DFT results

Within DFT (r2SCAN), Ga₂PtZr₂ (space group C2/m) is found to have an interband ε_2 at 0.5 eV of 62, an interband ε_2 at 0.75 eV of 46, an interband ε_2 at 1 eV of 33, an interband ε_2 at 1.25 eV of 26, an interband ε_2 at 1.5 eV of 22 and an interband ε_2 at 2 eV of 18. CaIn₂O₆Sn (space group R3) was studied in DFT (r2SCAN), where its occupation n_5s per In atom equals 0.6, its VBM-referenced center of mass of the occupied In 5s partial DOS equals -4.46 eV, its occupation n_5p per In atom equals 0.7, its VBM-referenced center of mass of the occupied In 5p partial DOS equals -2.55 eV, its occupation n_5s per Sn atom equals 0.7 and its VBM-referenced center of mass of the occupied Sn 5s partial DOS equals -5.67 eV.